In2HgO4 in Fd-3m, wavelength: 520, thickness: 2000, diameter: 50, bias: 3, gap: HSE06, bands: semilocal, hole mobility: 20 / a device simulation on DFT inputs (remark: with an input set by hand) / mobility μp of holes in the photodiode material 20.0 cm² V⁻¹ s⁻¹
Ga4CdSb4Se in R3m, wavelength: 940, thickness: 600, diameter: 5, bias: 1.2, gap: HSE06, bands: hse06, hole mobility: 45 / a device simulation on DFT inputs (remark: with an input set by hand) / mobility μp of holes in the photodiode material 45.0 cm² V⁻¹ s⁻¹
KAg3TeSe in P-1, wavelength: 780, thickness: 2000, diameter: 20, bias: 3, gap: HSE06, bands: semilocal, electron mobility: 600 / AMSET (on r2SCAN's bands) (remark: with an input set by hand) / mobility μp of holes in the photodiode material 12.7 cm² V⁻¹ s⁻¹
MgBa3Sb2O9 in P6_3/mmc, wavelength: 213, thickness: 1200, diameter: 40, bias: 3, gap: HSE06, bands: semilocal, electron mobility: 200 / AMSET (on r2SCAN's bands) (remark: with an input set by hand) / mobility μp of holes in the photodiode material 3.5 cm² V⁻¹ s⁻¹